Computed values

1. ZnAl10O16 (R3m): Boltzmann equation in the hybrid HSE06 coherence fraction κC/κL at 300 K (HSE06, BTE) 6.57 %, anisotropy factor κ_lat(max)/κ_lat(min) at T = 300 K from the BTE with the HSE06 hybrid functional 1.01, min. principal κL (300 K, BTE, HSE06) 21.49 W/(m·K), avg. phonon linewidth/frequency (300 K, BTE, HSE06) 0.81 %, HSE06 lattice thermal conductivity κ_lat at 300 K, averaged over x, y and z 21.59 W/(m·K)
2. ThMgAsN (P3m1): Boltzmann equation in the hybrid HSE06 coherence fraction κC/κL at 300 K (HSE06, BTE) 0.65 %, HSE06 anisotropy ratio (max/min) of the lattice thermal conductivity at 300 K 1.5, κL along the lowest-κL direction (HSE06, 300 K) 7.89 W/(m·K), mean relative phonon linewidth at 300 K (HSE06) 1.1 %, direction-averaged lattice thermal conductivity κ_lat at 300 K from the HSE06 phonon BTE 10.35 W/(m·K)
3. Cd3BeS4 (I-42m): Boltzmann equation in the hybrid HSE06 coherence fraction κC/κL at 300 K (HSE06, BTE) 1.21 %, anisotropy factor κ_lat(max)/κ_lat(min) at T = 300 K from the BTE with the HSE06 hybrid functional 1.09, min. principal κL (300 K, BTE, HSE06) 7.02 W/(m·K), avg. phonon linewidth/frequency (300 K, BTE, HSE06) 1.23 %, HSE06 lattice thermal conductivity κ_lat at 300 K, averaged over x, y and z 7.4 W/(m·K)
4. defect chalcopyrite manganese thiogallate: Boltzmann equation in the hybrid HSE06 coherence fraction κC/κL at 300 K (HSE06, BTE) 1.00 %, mean relative phonon linewidth at 300 K (HSE06) 1.0 %